Simulation summary

formula & symmetry & system & functional & remark & result \\
\hline
Ti2Mo2CN & I-4m2 & neutral Mo vacancy, 30-atom cell & DFT-PBEsol & - & near-Fermi-level density of states (DOS, window half-width ≈ 0.4 eV) 0.634 states/eV per atom \\
CoNi3Si8 & Pm-3m & neutral Si-on-Ni antisite, 24-atom cell & PW91 & - & near-Fermi-level density of states (DOS, window half-width ≈ 0.4 eV) 0.279 states/eV per atom \\
orthorhombic NbSe8W3 & Pmm2 & neutral Se vacancy (V(Se)) (site 4 of 4), 24-atom cell & rev-vdW-DF2 & - & near-Fermi-level density of states (DOS, window half-width ≈ 0.4 eV) 0.209 states/eV per atom \\
Fe6SnBi & P-6m2 & - & DFT-PBEsol & - & near-Fermi-level density of states (DOS, window half-width ≈ 0.4 eV) 0.724 states/eV per atom; spin polarisation of the electronic states near the Fermi level -14.65 %; maximum atom-resolved spin moment 2.392 μ_B \\
hexagonal Hg3Li & P63/mmc & neutral Hg vacancy (V(Hg)), 24-atom cell & DFT-PBEsol & doubtful & near-Fermi-level density of states (DOS, window half-width ≈ 0.4 eV) 0.289 states/eV per atom \\
AuCu3-type In3Y & - & neutral In vacancy (V(In)), 32-atom cell & DFT-r2SCAN & - & near-Fermi-level density of states (DOS, window half-width ≈ 0.4 eV) 0.388 states/eV per atom \\
orthorhombic MoNbSe8W2 & Pmm2 & neutral Se vacancy (V(Se)) (next to 2 Mo and 1 W), 24-atom cell & rev-vdW-DF2 & - & near-Fermi-level density of states (DOS, window half-width ≈ 0.4 eV) 0.353 states/eV per atom \\
hexagonal ordered Ta0.25Nb0.75N & P-6m2 & neutral Nb vacancy (V(Nb)) (site 2 of 2), 32-atom cell & DFT-PBEsol & - & near-Fermi-level density of states (DOS, window half-width ≈ 0.4 eV) 0.285 states/eV per atom \\